First-principles data

Calculations on Sn$_{3}$PdIr$_{2}$Sc$_{3}$ (P$\bar{6}$2m) with r²SCAN yield a λ of 0.19, a share of the total EPC constant due to the three lowest-frequency phonon branches of 36 %, a SC transition temperature (Tc) of 0.00 K, a superconducting Tc from anisotropic theory of 0.00 K, an electronic heat capacity coefficient renormalised by electron-phonon coupling of 4.6 mJ/(K² mol of formula units) and an electronic density of states N(E$_{F}$) for both spin directions of 0.18 per eV per atom.
With r2SCAN + spin-orbit coupling, we obtain for valence-band holes in AlGaAg$_{2}$Te$_{4}$ (I$\bar{4}$) a 600 K Seebeck coefficient when doped to 1e+18 carriers per cubic centimeter of 541 μV/K, a 600 K Seebeck coefficient when doped to 1e+19 carriers per cubic centimeter of 348 μV/K, a 600 K Seebeck coefficient when doped to 1e+20 carriers per cubic centimeter of 184 μV/K and a 600 K Seebeck coefficient when doped to 1e+21 carriers per cubic centimeter of 71 μV/K.
Calculations on beta-sodium ferrite (T = 300 K) with r2SCAN+U yield a cubic-to-harmonic force ratio in percent at classical thermal displacements of 20, a four-phonon share of heat-carrying phonon scattering in per cent of 9 and a Wigner coherence term as a percentage of total κ$_{L}$ of 5.
With r2SCAN+U, we obtain for V$_{3}$BaO$_{8}$ (P2$_{1}$/m) a % change in a per 1% change in cell volume of 0.32, a per cent change in b-axis length for a unit-cell volume change of 1 per cent of 0.12 and a Δc/c$_{0}$ in percent at a ΔV/V$_{0}$ of 1% of 0.58.
Calculations on Ti$_{2}$Fr$_{2}$O$_{5}$ (C2/m) (T = 600 K) with r2SCAN+U yield a frequency ω at which the normalized cumulative κ$_{L}$ of 100 nm grains reaches 50% of 95 1/cm and a frequency ω at which the normalized cumulative κ$_{L}$ of 100 nm grains reaches 90% of 550 1/cm.
With r2SCAN+U, we obtain for NiAgF$_{3}$ (Cmcm) a r.m.s. amplitude of vibration of silver parallel to the a axis at 298 K of 0.125 Å, an RMS atomic displacement (Ag, b axis, 298 K) of 0.113 Å, an rms displacement of Ag along c at 298 K of 0.112 Å, a r.m.s. amplitude of vibration of nickel parallel to the a axis at 298 K of 0.084 Å, an RMS atomic displacement (Ni, b axis, 298 K) of 0.096 Å and an rms displacement of Ni along c at 298 K of 0.082 Å.
Calculations on valence-band holes in beta-diarsenic tritelluride (R$\bar{3}$m) with r2SCAN + spin-orbit coupling (remark: The undoped crystal's own electrons and holes change the coefficient by 10 μV/K or more up to 10¹⁸ per cm³ at 300 K, up to 10¹⁹ at 600 K and up to 10²⁰ at 900 K, and the second set's often at heavier doping and lower temperature too. Those values, of which some even have their sign reversed, hang on the gap, and on giving electrons and holes the same relaxation time. r2SCAN usually makes a gap too narrow. HSE06 gives these bands a gap of 0.38 eV) yield a 600 K Seebeck coefficient when doped to 1e+18 carriers per cubic centimeter of -29 μV/K, a 600 K Seebeck coefficient when doped to 1e+19 carriers per cubic centimeter of 191 μV/K, a 600 K Seebeck coefficient when doped to 1e+20 carriers per cubic centimeter of 199 μV/K and a 600 K Seebeck coefficient when doped to 1e+21 carriers per cubic centimeter of 90 μV/K.
Calculations on holes in Cd2SnSiP4 (I-4) with r2SCAN + spin-orbit coupling yield a 900 K Seebeck coefficient when doped to 1e+18 carriers per cubic centimeter of 737 μV/K, a 900 K Seebeck coefficient when doped to 1e+19 carriers per cubic centimeter of 539 μV/K, a 900 K Seebeck coefficient when doped to 1e+20 carriers per cubic centimeter of 343 μV/K and a 900 K Seebeck coefficient when doped to 1e+21 carriers per cubic centimeter of 161 μV/K.
With r2SCAN+U, we obtain for Ba2FeUO6 (Fm-3m) (at 600 K) a frequency below which phonons contribute 50% of κ$_{L}$ of 78 1/cm and a frequency below which phonons contribute 90% of κ$_{L}$ of 320 1/cm.
With PBEsol + spin-orbit coupling, we obtain for 1T-TiTe2 (P-3m1) a superconducting energy gap of 0.018 meV, a superconducting London penetration depth of 70 nm, a coherence length ξ of 3800 nm, an electronic heat capacity coefficient renormalised by electron-phonon coupling of 5.1 mJ/(K² mol of formula units), an electronic density of states N(E$_{F}$) for both spin directions of 0.53 per eV per atom and a plasma energy ħω_p of 3.3 eV.
With HSE06 + spin-orbit coupling, we obtain for valence-band holes in Zn$_{8}$Se$_{7}$S (F$\bar{4}$3m) a 900 K Seebeck coefficient when doped to 1e+18 carriers per cubic centimeter of 665 μV/K, a 900 K Seebeck coefficient when doped to 1e+19 carriers per cubic centimeter of 467 μV/K, a 900 K Seebeck coefficient when doped to 1e+20 carriers per cubic centimeter of 275 μV/K and a 900 K Seebeck coefficient when doped to 1e+21 carriers per cubic centimeter of 117 μV/K.
Calculations on iridarsenite (iridium diarsenide) (P2$_{1}$/c) (T = 300 K) with r²SCAN yield a cubic-to-harmonic force ratio in percent at classical thermal displacements of 11, a four-phonon share of heat-carrying phonon scattering in per cent of 2 and a Wigner coherence term as a percentage of total κ$_{L}$ of 0.00.
With r2SCAN + spin-orbit coupling, we obtain for free carriers (electrons) in beta-bismuth(III) fluoride a 600 K Seebeck coefficient when doped to 1e+18 carriers per cubic centimeter of -776 μV/K, a 600 K Seebeck coefficient when doped to 1e+19 carriers per cubic centimeter of -578 μV/K, a 600 K Seebeck coefficient when doped to 1e+20 carriers per cubic centimeter of -380 μV/K and a 600 K Seebeck coefficient when doped to 1e+21 carriers per cubic centimeter of -187 μV/K.
With r²SCAN, we obtain for YCa$_{2}$SbO$_{6}$ (R3) (remark: signs depend on the cell's orientation) a second-order non-linear optical coefficient d33 of -1.63 pm/V, a second-order non-linear optical coefficient d22 of 1.20 pm/V, a second-order non-linear optical coefficient d31 of 0.24 pm/V and a second-order non-linear optical coefficient d11 of -0.01 pm/V.
Calculations on ScLiSiO$_{4}$ (Pnma) (T = 300 K) with r²SCAN yield a frequency below which phonons contribute 50% of κ$_{L}$ of 81 1/cm and a frequency below which phonons contribute 90% of κ$_{L}$ of 213 1/cm.
Calculations on V$_{2}$O$_{3}$F (Cmcm) (T = 600 K) with r2SCAN+U yield a cubic-to-harmonic force ratio in percent at classical thermal displacements of 21, a four-phonon share of heat-carrying phonon scattering in per cent of 8 and a Wigner coherence term as a percentage of total κ$_{L}$ of 7.